Computed values

Na2Hg3S4 (space group Pbca) / r2SCAN shifted to the HSE06 gap / n(0): 2.43 / high-frequency dielectric constant ε∞: 5.90 / n at 589 nm: 2.68 / optical anisotropy Δn in the long-wavelength limit: 0.232 / double refraction for 589 nm light: 0.313 / direct absorption onset at α = 1 μm⁻¹: 2.27 eV
C15H13ClO4 (space group P-1, No. 2) / r2SCAN+rVV10 shifted to the HSE06 gap / n(0): 1.81 / high-frequency dielectric constant ε∞: 3.26 / n at 589 nm: 1.88 / optical anisotropy Δn in the long-wavelength limit: 0.435 / double refraction for 589 nm light: 0.561 / Abbe number: 12
BaPdF4 (space group I4/mcm, No. 140) / r2SCAN shifted to the HSE06 gap / n(0): 1.60 / high-frequency dielectric constant ε∞: 2.55 / n at 589 nm: 1.61 / optical anisotropy Δn in the long-wavelength limit: 0.029 / double refraction for 589 nm light: 0.032 / Abbe number: 51
SrGa2O4 (space group P21/c, No. 14) / r2SCAN shifted to the HSE06 gap / n(0): 1.75 / high-frequency dielectric constant ε∞: 3.06 / n at 589 nm: 1.78 / optical anisotropy Δn in the long-wavelength limit: 0.021 / double refraction for 589 nm light: 0.022 / Abbe number: 42
RaSr2P2 (space group P-3m1, No. 164) / r2SCAN+rVV10 shifted to the HSE06 gap / n(0): 2.48 / high-frequency dielectric constant ε∞: 6.17 / n at 589 nm: 2.90 / optical anisotropy Δn in the long-wavelength limit: 0.054 / double refraction for 589 nm light: 0.004 / direct absorption onset at α = 1 μm⁻¹: 2.15 eV
Mg3MnSe4 (space group P-43m, No. 215) / r2SCAN+rVV10 shifted to the HSE06 gap / n(0): 2.14 / high-frequency dielectric constant ε∞: 4.58 / n at 589 nm: 2.23 / Abbe number: 16 / direct absorption onset at α = 1 μm⁻¹: 3.36 eV / calculated blueshift of the absorption onset from the bandgap: 0.07 eV
Rb2WF6 (space group P-3m1, No. 164) / r2SCAN+U shifted to the HSE06 gap / n(0): 1.55 / high-frequency dielectric constant ε∞: 2.41 / n at 589 nm: 1.57 / optical anisotropy Δn in the long-wavelength limit: 0.025 / double refraction for 589 nm light: 0.036 / direct absorption onset at α = 1 μm⁻¹: 5.99 eV
C13H12O5 (space group P21, No. 4) / r2SCAN+rVV10 shifted to the HSE06 gap / n(0): 1.71 / high-frequency dielectric constant ε∞: 2.93 / n at 589 nm: 1.75 / optical anisotropy Δn in the long-wavelength limit: 0.044 / double refraction for 589 nm light: 0.052 / Abbe number: 29
K3PrDy2O6 (space group C2/m, No. 12) / r2SCAN shifted to the HSE06 gap / n(0): 1.82 / high-frequency dielectric constant ε∞: 3.31 / n at 589 nm: 1.85 / optical anisotropy Δn in the long-wavelength limit: 0.082 / double refraction for 589 nm light: 0.088 / Abbe number: 39
Na2TmSbTe4 (space group P2/m, No. 10) / r2SCAN+rVV10 shifted to the HSE06 gap / n(0): 3.22 / high-frequency dielectric constant ε∞: 10.4 / n at 589 nm: 4.56 / optical anisotropy Δn in the long-wavelength limit: 0.396 / double refraction for 589 nm light: 1.453 / direct absorption onset at α = 1 μm⁻¹: 1.84 eV
Ag2ZnIn2S5 (space group Cm) / r2SCAN shifted to the HSE06 gap / n(0): 2.46 / high-frequency dielectric constant ε∞: 6.03 / n at 589 nm: 2.64 / optical anisotropy Δn in the long-wavelength limit: 0.061 / double refraction for 589 nm light: 0.269 / direct absorption onset at α = 1 μm⁻¹: 1.65 eV
Mn3Sn(PO4)6 (space group P1, No. 1) / r2SCAN+U shifted to the HSE06 gap / n(0): 2.85 / high-frequency dielectric constant ε∞: 8.13 / n at 589 nm: 2.13 / optical anisotropy Δn in the long-wavelength limit: 0.593 / double refraction for 589 nm light: 1.048 / direct absorption onset at α = 1 μm⁻¹: 0.79 eV
C18H18N2 (space group P-1, No. 2) / r2SCAN+rVV10 shifted to the HSE06 gap / n(0): 1.83 / high-frequency dielectric constant ε∞: 3.33 / n at 589 nm: 1.90 / optical anisotropy Δn in the long-wavelength limit: 0.440 / double refraction for 589 nm light: 0.537 / Abbe number: 14
AuScSe2 (space group R-3m, No. 166) / r2SCAN+rVV10 shifted to the HSE06 gap / n(0): 2.72 / high-frequency dielectric constant ε∞: 7.38 / n at 589 nm: 3.06 / optical anisotropy Δn in the long-wavelength limit: 0.347 / double refraction for 589 nm light: 0.336 / direct absorption onset at α = 1 μm⁻¹: 2.47 eV
RbK2SeF (space group P4/mmm, No. 123) / r2SCAN+rVV10 shifted to the HSE06 gap / n(0): 1.82 / high-frequency dielectric constant ε∞: 3.33 / n at 589 nm: 1.90 / optical anisotropy Δn in the long-wavelength limit: 0.024 / double refraction for 589 nm light: 0.034 / Abbe number: 14
Tl2U3NpO12 (space group R-3m, No. 166) / r2SCAN shifted to the HSE06 gap / n(0): 2.00 / high-frequency dielectric constant ε∞: 4.01 / n at 589 nm: 2.07 / optical anisotropy Δn in the long-wavelength limit: 0.071 / double refraction for 589 nm light: 0.090 / Abbe number: 16
C2H9MnNO7P2 (space group Cc, No. 9) / r2SCAN+U+rVV10 shifted to the HSE06 gap / n(0): 1.64 / high-frequency dielectric constant ε∞: 2.71 / n at 589 nm: 1.66 / optical anisotropy Δn in the long-wavelength limit: 0.013 / double refraction for 589 nm light: 0.014 / Abbe number: 69
KYBeF6 (space group P21/m, No. 11) / r2SCAN shifted to the HSE06 gap / n(0): 1.44 / high-frequency dielectric constant ε∞: 2.08 / n at 589 nm: 1.45 / optical anisotropy Δn in the long-wavelength limit: 0.013 / double refraction for 589 nm light: 0.013 / Abbe number: 110
Mg2Mn3O7 (space group P-1, No. 2) / r2SCAN+U shifted to the HSE06 gap / n(0): 2.16 / high-frequency dielectric constant ε∞: 4.68 / n at 589 nm: 2.36 / optical anisotropy Δn in the long-wavelength limit: 0.301 / double refraction for 589 nm light: 0.420 / direct absorption onset at α = 1 μm⁻¹: 2.35 eV
Tl4YCl7 (space group C2/m, No. 12) / r2SCAN+rVV10 shifted to the HSE06 gap / n(0): 1.99 / high-frequency dielectric constant ε∞: 3.95 / n at 589 nm: 2.05 / optical anisotropy Δn in the long-wavelength limit: 0.075 / double refraction for 589 nm light: 0.093 / Abbe number: 21
LuZn3P3 (space group P63/mmc, No. 194) / r2SCAN shifted to the HSE06 gap / n(0): 3.29 / high-frequency dielectric constant ε∞: 10.8 / n at 589 nm: 3.87 / optical anisotropy Δn in the long-wavelength limit: 0.027 / double refraction for 589 nm light: 0.031 / direct absorption onset at α = 1 μm⁻¹: 2.24 eV
RbAuH2 (space group I4/mcm, No. 140) / r2SCAN shifted to the HSE06 gap / n(0): 2.05 / high-frequency dielectric constant ε∞: 4.18 / n at 589 nm: 2.16 / optical anisotropy Δn in the long-wavelength limit: 0.005 / double refraction for 589 nm light: 0.052 / direct absorption onset at α = 1 μm⁻¹: 3.34 eV
Ac4NiGa3O12 (space group I4/mmm, No. 139) / r2SCAN+U shifted to the HSE06 gap / n(0): 2.20 / high-frequency dielectric constant ε∞: 4.85 / n at 589 nm: 2.50 / optical anisotropy Δn in the long-wavelength limit: 0.134 / double refraction for 589 nm light: 0.180 / direct absorption onset at α = 1 μm⁻¹: 2.07 eV
AuAlTe2 (space group P42/m) / r2SCAN+rVV10 shifted to the HSE06 gap / n(0): 2.61 / high-frequency dielectric constant ε∞: 6.83 / n at 589 nm: 2.84 / optical anisotropy Δn in the long-wavelength limit: 0.048 / double refraction for 589 nm light: 0.048 / direct absorption onset at α = 1 μm⁻¹: 2.96 eV